At the MACE-MPA-0 (machine-learned potential) level, a free-standing 2D crystal of BiSc<sub>3</sub>Se<sub>2</sub>Te<sub>2</sub>S<sub>2</sub> shows an E<sub>form</sub> of -1.24 eV per atom. At the PBEsol level, a bismuth-for-tin substitution (next to 3 S and 3 Se) in PbSn<sub>2</sub>SSe<sub>2</sub> (space group P3m1) (doped with 25% bismuth) (remark: doubtful) shows a M<sub>tot</sub> per cell of 0.117 μB and a maximum local spin moment of 0.010 μB. Measurements on InGaO3 (β-Ga2O3 type, C2/m) find a band gap of 3.3 eV (approximate). According to HSE06@PBE, hexagonal InGaO<sub>3</sub> has a calculated maximum gap around the Fermi energy of 3.169 eV and a calculated ε(lowest unoccupied) − ε(highest occupied) of 3.169 eV. When HfO2 (phase not stated) is measured, the electron affinity is 2.7 eV. According to PBE, the anatase HfO<sub>2</sub> (100) surface (space group I4<sub>1</sub>/amd) (6.0 Å thick film) has an EA of 2.26 eV. At the BLYP level, the (110) surface of WAl4 (space group I4/m) (13.9 Å film) shows a work function φ of 3.41 eV. According to LDA, the ordered AlP<sub>0.5</sub>Sb<sub>0.5</sub> (010) surface (space group Cm) (6.2 Å thick film) has an EA of 5.11 eV. According to PET-OMat-S (machine-learned potential), a potassium-for-strontium substitution in strontium platinum silicide SrPtSi (space group P2<sub>1</sub>3) (1 out of 8) has a substitution energy E<sub>sub</sub> of 1.46 eV. At the PBE level, the (100) surface plane of molybdenum iron phosphide MoFeP (space group Pnma) (8.8 Å thick film) (remark: doubtful) shows a specific surface energy of 2.99 J m-2. According to r2SCAN+rVV10, a neutral Cu interstitial in Na2PtC2 (space group P-3m1) (30-atom cell, from the pure elements) (remark: doubtful) has a defect formation energy of 0.77 eV. According to r2SCAN+D3(BJ)-ATM+SOC, a neutral Cu interstitial in WTaS3Se (space group P3m1) (36-atom cell) has an electronic density of states near the Fermi level (within about 0.4 eV) of 0.411 states/eV per atom. According to PBE, tetragonal WSi<sub>2</sub> has an electronic density of states near the Fermi level (within about 0.2 eV) of 0.088 states/eV per atom. At the r²SCAN level, the ordered In<sub>0.75</sub>Ga<sub>0.25</sub>Te (100) surface (space group I-42m) (4.1 Å thick film) shows a specific surface energy of 0.22 J m-2. According to LDA, a neutral vacancy on the antimony sublattice in GeSb<sub>2</sub>Te<sub>4</sub> (space group R-3m) (28-atom simulation cell, with respect to the elemental phases) (remark: doubtful: it includes the strain energy of another functional's geometry) has a defect formation energy of 1.07 eV. According to PBEsol, S substituting for P (next to 6 Mn and 3 Ni) in MnNiP (space group P-62m) (1 in 9) has a lattice parameter a of 5.781 Å, a c of 3.404 Å, a mean dopant–neighbour distance over the 9 closest atoms of 2.379 Å and a relative variation of the volume per atom of 0.059 %. According to PBE, Rb substituting for K in KBiF6 (space group Ia-3) (1 in 4) has a substitution energy E<sub>sub</sub> of -0.04 eV. At the r²SCAN level, a substitutional aluminum impurity in Cu (1 out of 27) (remark: doubtful: the k-mesh, or the interpolation on it, may be too coarse) shows an electronic density of states near the Fermi level (within about 0.4 eV) of 0.318 states/eV per atom. According to PBEsol, the Ir (001) surface (9.6 Å thick film) has a mean nearest-neighbour (NN) spacing of 2.647 Å, a slab thickness d between the centres of the outermost atoms of 7.490 Å and a separation of the closest pair of atoms of 2.632 Å. At the LDA level, Ca<sub>4</sub>SiI<sub>4</sub> (space group P-43m) shows a calculated density of 3.231 g/cm3, a mean nearest-neighbour (NN) spacing of 3.005 Å, a lattice parameter a of 7.098 Å and an average distance between I and its 4 nearest neighbours of 3.184 Å. At the LDA level, a neutral vacancy on the carbon sublattice (next to 3 C and 1 Ge) in GeC<sub>7</sub> (space group P-43m) (32-atom simulation cell) shows an average outward relaxation of the first-neighbor shell around the defect of -0.085 Å and a displacement d<sub>max</sub> of the most displaced host atom of 0.794 Å. According to PBE, B33 HfNi (space group Cmcm) has an electronic density of states near the Fermi level (within about 0.2 eV) of 0.675 states/eV per atom and an average band velocity magnitude at E<sub>F</sub> of 3.266 10⁵ m/s. At the SevenNet-l3i5 (machine-learned potential) level, the (010) surface plane of hafnium zirconium titanium nitride HfZrTiN<sub>3</sub> (space group Imm2) (8.9 Å thick film) shows a specific surface energy of 1.36 J m-2. According to LDA, ordered LiAl<sub>0.5</sub>Ga<sub>0.5</sub>O<sub>2</sub> (space group C222<sub>1</sub>) has a hole effective mass (harmonic mean over directions) of 2.639 mₑ. According to PBE, a nitrogen-for-oxygen substitution in cesium aluminum oxide CsAlO<sub>2</sub> (space group Fd-3m) (1 out of 16) has a M<sub>tot</sub> per cell of 1 μB and a maximum local spin moment of 0.882 μB. According to HSE06, Cd3Zn3Se3Te2S (space group Cm) (remark: doubtful: it includes the strain energy of another functional's geometry) has a CdZnSeTe–CdZnSeS mixing energy (R3m endmembers as reference) of -2.331 meV per atom.